DFT results

With r²SCAN, we obtain for SrRuO5 (P4/mcc, no. 124) a net moment of 0.0 μB/atom.
With r²SCAN, we obtain for NbSrO2 (I4/mmm, no. 139) a net moment of 0.0 μB/atom.
Calculations on Ir2OS3 (Cm, no. 8) with r²SCAN+rVV10 (remark: the magnetic order is undecided) yield a net moment of 0.0 μB/atom.
With r²SCAN+U, we obtain for Mo6Fe11O32 (P-42m, no. 111) (remark: the magnetic order is undecided) a net moment of 0.2 μB/atom.
Calculations on InZnSc (F-43m, no. 216) with r²SCAN yield a net moment of 0.0 μB/atom.
With r²SCAN, we obtain for Cr8BeCd3S16 (P63mc, no. 186) a net moment of 0.9 μB/atom.
With r²SCAN, we obtain for Cr5B (P-3m1, no. 164) a net moment of 0.5 μB/atom.
With r²SCAN+rVV10, we obtain for Zn2CuCoMgAs3 (P21/m, no. 11) a net moment of 0.0 μB/atom.
Calculations on ZnSiN2 (R-3m, no. 166) with r²SCAN yield a net moment of 0.0 μB/atom.
Calculations on C20H18O2N4 (P-1, no. 2) with HSE06+D3 yield a net moment of 0.0 μB/atom.
Calculations on Mo2P (Fm-3m, no. 225) with r²SCAN yield a net moment of 0.0 μB/atom.
Calculations on CdHoLiP2 (I-4m2, no. 119) with r²SCAN (remark: 4f moments left out) yield a net moment of 0.0 μB/atom.